formula	space group	case	theory	remark	formation enthalpy [eV per atom]	experimental value
Mg4In2N	I41/amd	-	SCAN+rVV10	doubtful: it includes the strain energy of another functional's geometry	-0.49	-
Hf8Si (hafnium silicide)	No. 139	-	HSE06 hybrid DFT	doubtful: it includes the strain energy of another functional's geometry	-0.05	-
LiScF4	I41/a	-	PET-MAD-S 1.6+D3(BJ) (machine-learned potential)	-	-3.96	-
ordered LiBa0.5Sr0.5Bi	No. 164	-	r²SCAN+SOC	doubtful: it includes the strain energy of another functional's geometry	-0.99	-
intermetallic Ca2IrZn6	No. 164	-	OFR2	doubtful: it includes the strain energy of another functional's geometry	-0.31	-
Cd4SnS3Te2	No. 160	-	r²SCAN+SOC	doubtful: it includes the strain energy of another functional's geometry	-0.50	-
ordered Zr0.5Ti0.5SnSe4	No. 3	-	DFT-LDA	doubtful: it includes the strain energy of another functional's geometry	-0.72	-
Co11Pb3Si2 (cobalt lead silicide)	No. 123	-	HSE06 hybrid DFT	doubtful: it includes the strain energy of another functional's geometry	0.18	-
Hf3Se2 (hafnium selenide)	No. 139	sheet, 1-layer-thick film	r²SCAN+rVV10	doubtful: it includes the strain energy of another functional's geometry	-1.01	-
HfZrIr6B	F-43m	-	MACE-MPA-0 (machine-learned potential)	-	-0.84	-
Zr4V8W4C5N3	No. 42	-	DFT (PBEsol)	-	-0.53	-
AgNbSe3 (silver niobium selenide)	No. 63	-	PET-OMAD-S (machine-learned potential)	-	-0.55	-
TiVFeCo	F-43m	-	r2SCAN meta-GGA	-	-0.18	-
YAl2In3Te6 (yttrium aluminum indium telluride)	No. 12	-	PET-OMAD-S (machine-learned potential)	-	-0.49	-
intermetallic LaZn3Al	No. 107	-	r2SCAN meta-GGA	-	-0.43	-
intermetallic Au3Cu	No. 59	-	HSE06 hybrid DFT	doubtful: it includes the strain energy of another functional's geometry	-0.03	Au3Cu (phase not stated): formation enthalpy = -16.1 kJ/mol (298 K)
Sr3Ca3Sn2Si (strontium calcium tin silicide)	No. 190	-	r2SCAN meta-GGA	-	-0.68	-
InGaSe3 (indium gallium selenide)	No. 12	-	r2SCAN meta-GGA	doubtful: it includes the strain energy of another functional's geometry	-0.62	-
MgTaN2 (magnesium tantalum nitride)	No. 141	-	rev-vdW-DF2	doubtful: it includes the strain energy of another functional's geometry	-1.31	-
In10N2As5PSb2	No. 6	-	HSE06 hybrid DFT	doubtful: it includes the strain energy of another functional's geometry	-0.06	-
intermetallic MgY2Ni	No. 123	-	r2SCAN meta-GGA	-	-0.23	-
TaPt2Se2S3Te	Cm	-	DFT (PBEsol)	doubtful: it includes the strain energy of another functional's geometry	-0.50	-
CoNi3	P4/mmm	-	optPBE-vdW	doubtful: it includes the strain energy of another functional's geometry	0.01	-
CaHfS3 (calcium hafnium sulfide)	No. 62	-	r2SCAN meta-GGA	-	-2.06	-